DFT results

Compound & Functional & Length of the reacting Re–Cl bond in the first reactant [Å] & Re–Cl Mayer bond order in the first reactant (reacting bond) & Hirshfeld charge of Re in the first reactant [e] & R_H–O (reacting bond in reactant 2) [Å] & MBO(H–O) for the reacting bond in the second reactant \\
\hline
the gas-phase protolysis ReCl5 + H2O2 → Re(OOH)Cl4 + HCl & ωB97X-D3(BJ) & 2.29 & 1.04 & 0.46 & 0.97 & 0.98 \\